Computed values

| formula | case | method | remark | result |
|---|---|---|---|---|
| Si0.5Ge0.5(100)-(2×1), with one Cl on each dimer atom versus amorphous SiO2 with 4.1 OH per nm² | initial uptake of PCl3 with no inhibitor, precursor pressure of 10 Pa | transition-state theory on HSE06-D3(BJ)//r²SCAN+rVV10 (no better than guessing on published processes) | r2SCAN+rVV10 missed its lab check on sticking probabilities; first steps on ideal surfaces, not a film's selectivity; one patch of a glass that a learned potential made; the limits are for a further step that takes 1 s or no time; the slab has a lower form; this approach missed its lab check on selectivity | lower bound of the base-10 logarithm of the relative uptake rate on chlorine-terminated SiGe versus SiO2 at 400 °C -11.7; lower bound of the base-10 logarithm of the relative uptake rate on chlorine-terminated SiGe versus SiO2 at 500 °C -11.9; lower bound of the base-10 logarithm of the relative uptake rate on chlorine-terminated SiGe versus SiO2 at 600 °C -12.1; upper bound of the log10 uptake rate on chlorine-terminated SiGe relative to SiO2 at 400 °C -6.8; upper bound of the log10 uptake rate on chlorine-terminated SiGe relative to SiO2 at 500 °C -5.9; upper bound of the log10 uptake rate on chlorine-terminated SiGe relative to SiO2 at 600 °C -5.3 |
| silicon-doped wurtzite Al0.75Sc0.25N (12.5% of the cation sites) with 4.17% compensating cation vacancies | relaxed lattice parameters and positions (zero stress), one Al28Sc12Si6N48 SQS, no configurational averaging | HSE06 | not checked against measurements | unit-cell parameter a 3.225 Å; cell length c 4.912 Å |